First-principles data

| Crystal | Symmetry | Case | Theory | Calculated E_gap [eV] |
|---|---|---|---|---|
| NaLiZnTe2 | P3m1, #156 | - | TPSSh | 1.7 |
| ZrRu5Si4 | P4/mmm, #123 | +3.38% shear strain between [001] and [100] | r2SCAN | 0.0 |
| TiCoSi | Pnma, #62 | +1% uniaxial strain along [100] | LAK | 0.0 |
| NbCo3Si5 | I-4m2, #119 | - | SCAN+rVV10 | 0.0 |